{"compound": "C6H18Si2Te", "space_group": "C2/c", "method": "r2SCAN+rVV10", "nearest neighbours (C–H) [Å]": 1.09, "nearest neighbours (Si–C) [Å]": 1.86, "nearest neighbours (Si–Te) [Å]": 2.53}
{"compound": "Ni3MnP4O16", "space_group": "No. 6", "method": "r2SCAN+U", "nearest neighbours (P–O) [Å]": 1.50, "nearest neighbours (Mn–O) [Å]": 1.86, "nearest neighbours (Ni–O) [Å]": 1.88}